A two-dimensional (2D) nanosheet of PtSnS₄ was studied in HSEsol, where its calculated E_g^dir equals 2.659 eV.

Al₃P₂N in Cmc2₁, #36 was studied in PET-OMAD-S (machine-learned potential) (remark: without LO-TO splitting), where its highest phonon wavenumber at q = 0 (without LO–TO splitting) equals 625 cm-1.

HfZr5N6 in P-6m2 was studied in DFT (r2SCAN), where its mean atomic volume equals 12 Å^3/atom.

GaIn₃P₂As₂ in Cm, #8 (-0.8% biaxial strain parallel to (010)) was studied in WC, where its mean atomic volume equals 26 Å^3/atom.

FeMg3S8 in R-3 (-4.5% biaxial strain in the (11-20) plane, other dimensions held) was studied in DFT-PBEsol, where its E_strained − E_unstrained equals 49.62 meV atom⁻¹ and its average in-plane stress (tensile positive) equals -11.48 GPa.

Within MEAM (force field), alpha2-trititanium aluminide ([0001], [1-100] shear strain component = +3.6%) (remark: without LO-TO splitting) is found to have a highest phonon wavenumber at q = 0 (without LO–TO splitting) of 367 cm-1.

Within PBE0@PBE, AlLiAs₂O₇ in C2, #5 is found to have a calculated bandgap energy of 5.8 eV.

Ni₄PdCo₅ in P3m1, #156 (-2.25% biaxial strain parallel to (0001)) was studied in EAM (force field), where its E_strained − E_unstrained equals 13.82 meV atom⁻¹ and its average in-plane stress (tensile positive) equals -9.056 GPa.

Within DFT-PBEsol, a two-dimensional (2D) nanosheet of TiHf₃Se₈ (+0.5% in-plane uniaxial strain perpendicular to the shortest lattice vector) is found to have a valence band maximum below the vacuum level of 5.5 eV.

Within DFT-PBE, ZrHf₃N₂ in Cc, #9 is found to have a heat of formation of -1.2 eV atom⁻¹.

Al₂InGaN₄ in P4/mmm, #123 (under 2 GPa) was studied in HSE06@PBE, where its calculated bandgap energy equals 2.4 eV.

ZrHfN2 in Pmmn was studied in DFT (r2SCAN), where its density of states N(E) averaged over approximately E_F ± 0.2 eV equals 0.260 states/eV per atom.

CdZnSnGeO6 in R3 was studied in DFT-PBEsol, where its orientationally averaged effective hole mass (harmonic average) equals 2.408 m_0.

Within DFT-PBEsol, GST124 in R-3m, #166 (ε_[1-100] = +2%, uniaxial) is found to have a mean atomic volume of 29 Å^3/atom.

Within DFT (r2SCAN), NbTiN₂ in Pmm2, #25 is found to have a heat of formation of -1.5 eV atom⁻¹.

ferruccite (sodium tetrafluoroborate) was studied in RPBE, where its effective mass of electrons equals 0.65 m_0.